Calculated properties

SrMg2Rh [R3m], (11-20) surface, 9.2 Å film by r²SCAN+SOC → D(E) averaged from about 0.2 eV below to about 0.2 eV above E_F 0.536 states/eV per atom
ZrInTe (100) surface [I4/mmm, tetragonal], 4.0 Å film by r²SCAN → D(E) averaged from about 0.2 eV below to about 0.2 eV above E_F 1.075 states/eV per atom
W3Cr2N5 [P-6m2] by optB86b-vdW → D(E) averaged from about 0.4 eV below to about 0.4 eV above E_F 0.695 states/eV per atom
ScPt4Al3 [R-3m], neutral Sc vacancy, 32-atom cell by GGA-PBEsol → D(E) averaged from about 0.4 eV below to about 0.4 eV above E_F 0.346 states/eV per atom
TiCl2 [Fmm2, orthorhombic], free-standing 2D crystal, 2 layers by HSE06+D3 → calculated minimum direct band gap 1.630 eV
Hg2ZnTe3 (010) surface [Cc, monoclinic], 6.8 Å film by r²SCAN → EA 3.9 eV
SrLa2Ag (110) surface [P4mm, tetragonal], 10.6 Å film by r²SCAN+D3(BJ)-ATM+SOC → workfunction 2.7 eV
Fe2PtPdNi2 (101) surface [P4/mmm, tetragonal], 7.7 Å film by r²SCAN → surface energy per unit area 2.1 J/m2
Ba2GeO2Te2 (010) surface [P2_1/m, monoclinic], 12.8 Å film by HSE03 → EA 3.4 eV
Ta6W5Co [Immm, orthorhombic] by HSE → volume per atom 16 A^3/atom
MgZn2S2Te (100) surface [Imm2, orthorhombic], 10.0 Å film by r²SCAN+D4 → ionization potential (IP) 5.4 eV
Ti2RhSi2 [P4/mbm, tetragonal] by r²SCAN+SOC → volume per atom 15 A^3/atom
Zr2Co2Al [P4/mbm, tetragonal] by GGA-PBEsol (remark: without LO-TO splitting) → top zone-centre optical mode 274 1/cm
CaY8 (110) surface [I4/mmm, tetragonal], 7.5 Å film by r²SCAN+SOC (remark: doubtful: it includes the strain energy of another functional's geometry) → surface energy per unit area 1.1 J/m2
CdZn4SeTe4 [Cm, monoclinic], Sb on the Cd site (Sb_Cd), 1 in 5 by GGA-PBEsol → total spin moment per cell 1 μB, highest spin moment of any atom 0.297 μB
MgCr2O4 [I4_1/amd, tetragonal], Ni on the Cr site (Ni_Cr), 1 in 8 by revTPSS (remark: doubtful: it includes the strain energy of another functional's geometry) → substitutional energy 3.3 eV
BaMgF4, (010) film, about 7 Å thick, with Cl for the outermost F by HSE → EA 2.6 eV
InSb [P3m1, trigonal], Ir on the In site (Ir_In), 1 in 18 by r²SCAN → lattice parameter along the a axis 4.603 Å, unit-cell parameter c 7.588 Å, ⟨d⟩ from the doped site to its 4 NNs 2.552 Å, per-atom volume change ΔV/V_0 -1.105 %
Ti5O2 (001) surface [C2/c, monoclinic], 13.4 Å film by SOGGA → workfunction 3.0 eV
Fe2Si7GeAs3P5 [P1, triclinic] by r²SCAN → calculated band gap 1.2 eV
Cr2TeO6 [P4_2/mnm, tetragonal] by r²SCAN → magnetic moment per atom 0.7 μB/atom
MgRh4In3 [I4/mmm, tetragonal] by r²SCAN → D(E) averaged from about 0.4 eV below to about 0.4 eV above E_F 0.239 states/eV per atom
GaBAs2 [P3m1], neutral As vacancy (next to 3 B and 1 Ga), 36-atom cell, from the pure elements by r²SCAN (remark: doubtful) → E_form 1.5 eV
SrHfIr2Al [I-4m2, tetragonal] by HSE → calculated band gap 0.0 eV
TiTa2Mo5 [I4/mmm, tetragonal] by GGA-PBEsol → D(E) averaged from about 0.4 eV below to about 0.4 eV above E_F 0.794 states/eV per atom
Mg2Pd4AuBi [R-3m, rhombohedral], neutral antisite Mg on the Bi sublattice (Mg_Bi), 32-atom cell, from the pure elements by HSE (remark: doubtful: it includes the strain energy of another functional's geometry) → E_form -0.8 eV
MgZrPtPd [F-43m, cubic], Cu on the Mg site (Cu_Mg), 1 in 8 by OFR2 → D(E) averaged from about 0.4 eV below to about 0.4 eV above E_F 0.596 states/eV per atom
Na6S2O9 [I4/mmm, tetragonal], neutral vacancy on the S sublattice (V_S), 34-atom cell by LDA → calculated energy separation between the highest filled and lowest empty states 1.002 eV
Fe2Ni5 (100) surface [C2/c, monoclinic], 10.9 Å film by HSE → workfunction 4.1 eV
Ga4As2PBi [P-42m, tetragonal] by GGA-PBEsol → formation energy from the elements -0.2 eV atom⁻¹
CoCu5Sn6 (11-20) surface [R-3, rhombohedral], 7.0 Å film by HSE (remark: doubtful: it includes the strain energy of another functional's geometry) → surface energy per unit area 1.0 J/m2
Fe5Co6Si [Immm], (001) surface, 11.8 Å film by r²SCAN → magnetic moment per atom 2.0 μB/atom